Formula & System & Functional & Remark & Reaction energy (each species adsorbed separately) [eV] \\
\hline
elementary step NH$_3$* → NH$_2$* + H* on the Ru(0001) surface precovered by 3.1 Me-amd nm⁻² & 1.59 nm² cell, Me-amd: N,N'-dimethylacetamidinate & RPBE//rev-vdW-DF2 & not checked against measurements & -0.53 \\
Mo(HBr)NBr$_2$_ads → MoNBr$_2$_ads + HBr_ads on Mo$_2$N(001) (β phase, Mo/N surface termination) & - & RPBE//rev-vdW-DF2 & this method puts whole depositions too far uphill; a bond is so stretched that an adsorbate may be little more than its pieces & -0.18 \\